Computed values

Q: What does PBEsol give for Ca2Cd3ZnO6 in C2 (remark: doubtful)?
A: The harmonic mean of the directional hole effective masses is 2.199 m₀.

Q: What does PBEsol give for BeZn2STeSe in C2?
A: The harmonic mean of the directional hole effective masses is 0.294 m₀, the isotropic shear modulus μ (Hill approximation) is 32.98 GPa, the aggregate Young's modulus Y (VRH) is 84.98 GPa, the ω_max(Γ) of the simulation cell is 501.2 cm-1, the formation energy referenced to the Imm2 phases of BeZn2SSe2 and BeZn2STe2 is 8.060 meV per atom and the Poisson's ratio νH in the Hill approximation is 0.288.

Q: What does r2SCAN give for SrMg2Sb2O8 in R-3?
A: The harmonic mean of the directional hole effective masses is 2.709 m₀.

Task: estimate the r2SCAN result for ScAgS2 in P-3m1.
Answer: harmonic mean of the directional hole effective masses 0.380 m₀

Task: estimate the r2SCAN+D4 result for CsK2AsO4 in I-42m (remark: doubtful).
Answer: harmonic mean of the directional hole effective masses 3.528 m₀

Task: estimate the r2SCAN result for Ba3GeS5 in P-43m.
Answer: harmonic mean of the directional hole effective masses 1.014 m₀ and ω_max(Γ) of the simulation cell 388.5 cm-1

Q: What does rVV10 give for ScSb3Se4Te2 in Cm (remark: doubtful)?
A: The harmonic mean of the directional hole effective masses is 0.427 m₀.

Q: What does r2SCAN+rVV10 give for CaPbHfZrO6 in Cm?
A: The harmonic mean of the directional hole effective masses is 1.758 m₀.

Task: estimate the WC result for CdSiF6 in R-3.
Answer: harmonic mean of the directional hole effective masses 2.699 m₀

Task: estimate the r2SCAN result for La2Al2O2Se3S in Pmc2_1.
Answer: harmonic mean of the directional hole effective masses 0.534 m₀

Task: estimate the WC+SOC result for SrBe2PAs in I4mm.
Answer: harmonic mean of the directional hole effective masses 0.171 m₀

Task: estimate the PBEsol result for MgCdZn3Se5 in R3m.
Answer: harmonic mean of the directional hole effective masses 0.313 m₀, isotropic shear modulus μ (Hill approximation) 20.88 GPa, aggregate Young's modulus Y (VRH) 55.87 GPa, single-crystal elastic constant C11 90.28 GPa and single-crystal elastic constant C12 41.21 GPa

Q: What does r2SCAN+SOC give for Cs2Cd2SPo2 in C2/m?
A: The harmonic mean of the directional hole effective masses is 0.302 m₀.

Task: estimate the r2SCAN result for NaLiAu2Pb2Te4 in P2.
Answer: harmonic mean of the directional hole effective masses 0.515 m₀, ω_max(Γ) of the simulation cell 206.5 cm-1 and formation energy referenced to the P2/c phases of NaAuPbTe2 and LiAuPbTe2 1.081 meV per atom

Task: estimate the LDA result for TaAsO5 in P4/nmm (remark: doubtful).
Answer: harmonic mean of the directional hole effective masses 2.548 m₀

Task: estimate the HSE06 result for Ba3Ca3SeS5 in Cm.
Answer: harmonic mean of the directional hole effective masses 0.568 m₀ and formation energy referenced to the R-3m phases of BaCaS2 and BaCaSe2 4.104 meV per atom

Q: What does r2SCAN give for Ba2SbBr in R-3m (remark: doubtful)?
A: The harmonic mean of the directional hole effective masses is 0.718 m₀.

Q: What does HISS give for K2Li2SeTe in P4mm (remark: doubtful)?
A: The harmonic mean of the directional hole effective masses is 0.761 m₀.

Q: What does optPBE-vdW give for LiN3 in I4/mcm?
A: The harmonic mean of the directional hole effective masses is 1.375 m₀.

Q: What does AK13 give for Al2S2Se in I4_1md (remark: doubtful)?
A: The harmonic mean of the directional hole effective masses is 3.403 m₀.

Q: What does r2SCAN+D3(BJ) give for GaPSiS in P3m1?
A: The harmonic mean of the directional hole effective masses is 0.438 m₀.

Q: What does rMS-RPBEl give for CdAt2 in R-3m?
A: The harmonic mean of the directional hole effective masses is 0.752 m₀.

Task: estimate the BEEF-vdW result for MgCd3S3Se in Cm.
Answer: harmonic mean of the directional hole effective masses 0.384 m₀

Q: What does r2SCAN give for Cd4SnTe5 in R3m?
A: The harmonic mean of the directional hole effective masses is 0.710 m₀.